PBEsol gives Ti2NbCN2 (I4mm) a crystallographic density Dx of 6.369 g/cm^3, a mean NN distance of 2.101 angstrom, a lattice parameter a of 3.037 angstrom, a unit-cell parameter c of 12.93 angstrom and an avg. NN distance at the Ti site (6 neighbors) of 2.147 angstrom.
PBEsol predicts that cubic Na₃Sb has a crystallographic density Dx of 3.067 g/cm^3, a mean NN distance of 3.225 angstrom, a lattice parameter a of 7.447 angstrom and an avg. NN distance at the Na site (8 neighbors) of 3.225 angstrom. Experiment gives Na3Sb (hexagonal, P63/mmc) a density of 2.67 g/cm³ (calculated density).
PBEsol predicts that fcc Pt has a crystallographic density Dx of 21.58 g/cm^3, a mean NN distance of 2.769 angstrom, a lattice parameter a of 3.916 angstrom and an avg. NN distance at the Pt site (12 neighbors) of 2.769 angstrom. Experiment gives it a density of 21.45 g/cm³ (native platinum) and a = 3.924 Å (fcc).
PBEsol predicts that B1 CTa (biaxial ε∥ = -0.5%, (001) plane) has a crystallographic density Dx of 14.78 g/cm^3, a mean NN distance of 2.209 angstrom, a d_min(Ta–first shell) of 2.209 angstrom, a maximum distance from Ta to its first-shell neighbors of 2.223 angstrom and a strain perpendicular to the (001) plane of 0.126 %. Measurements on unstrained CTa (NaCl type, Fm-3m) find a density of 14.5 g/cm³ (X-ray density).
PBEsol gives Hg₂SSe (P-4m2) a crystallographic density Dx of 7.810 g/cm^3, a mean NN distance of 2.584 angstrom, an avg. distance from S to its 4 NNs of 2.563 angstrom and an avg. distance from Se to its 4 NNs of 2.649 angstrom.
PBEsol gives Ge₂STe (R-3m) a crystallographic density Dx of 5.699 g/cm^3, a mean NN distance of 2.764 angstrom, a lattice parameter a of 3.987 angstrom, a unit-cell parameter c of 19.36 angstrom and an avg. NN distance at the Ge site (6 neighbors) of 2.815 angstrom.
PBEsol gives AlCoCu₂ (P4mm) a crystallographic density Dx of 7.706 g/cm^3, a mean NN distance of 2.424 angstrom, a lattice parameter a of 2.906 angstrom, a unit-cell parameter c of 5.436 angstrom and an avg. NN distance at the Al site (14 neighbors) of 2.630 angstrom.
PBEsol predicts that D022 Al₃Ta has a crystallographic density Dx of 6.979 g/cm^3, a mean NN distance of 2.708 angstrom, a lattice parameter a of 3.829 angstrom, a unit-cell parameter c of 8.499 angstrom and an avg. NN distance at the Ta site (12 neighbors) of 2.809 angstrom. Measurements on Al3Ta (I4/mmm) find a density of 7.02 g/cm³ (298 K) and a = 3.851, c = 8.558 Å (D0_22).